HSE06@PBE run on Mg2ZnO3 (P-3m1), neutral oxygen vacancy defect (VO) (site 3 of 4), supercell of 48 atoms finished: computed largest eigenvalue gap in the neighborhood of the Fermi level = 2.008 eV, computed highest occupied to lowest unoccupied eigenvalue gap = 1.341 eV
r²SCAN+rVV10 run on SnPS3 (R-3), two-dimensional structure, layer count 1 finished: IP = 5.95 eV